First-principles data

[r2SCAN] nitrogen vacancy (V_N) in the vicinity of the SiO2/GaN(1-100) interface, 3.4 Å into the GaN from interface 2, at a site bonded to 4 Ga (remark: one site in one model; shallow levels aren't counted): stable charge state at the VBM of GaN = 1 e, lowest-energy charge state with the Fermi level at the GaN CBM = 0.00 e
[r2SCAN] TiN (space group Fm-3m) (remark: not checked against measurements): bulk Sharvin conductance per unit area in the [110] direction at 300 K = 1.26 ×10¹⁵ S/m²
[PBE0-D3(BJ)/SMD//B3LYP-D4] aqueous cleavage of the B-O bond of [B(OH)F2-OSiH3]⁻ (a cluster model of borosilicate glass) by water (helped by H3PO4), 3 further explicit waters, etchant at 1 mol/L, dissociative path (remark: this method missed its lab check): free energy of the pre-reaction complex with respect to the isolated reactants at 25 °C = -1.2 kJ mol⁻¹, Gibbs energy of the first transition state relative to the separated reactants (B-O breaks and H transfer, 25 °C) = 66.9 kJ/mol, intermediate-state free energy ΔG measured from the separate reactants at 25 °C (bond ruptured, nothing bound in its place) = 51.8 kJ mol⁻¹, ΔG of the product complex vs. separated reactants (25 °C) = 5.0 kJ mol⁻¹
[ωB97M-V//ωB97X-D3(BJ)] the reactant complex of the gas-phase ligand exchange MoOCl3 + AlH3 → MoH(O)Cl2 + AlH2Cl, doublet (remark: not checked against measurements): ΔH(298 K) relative to separated reactants = -116.8 kJ mol⁻¹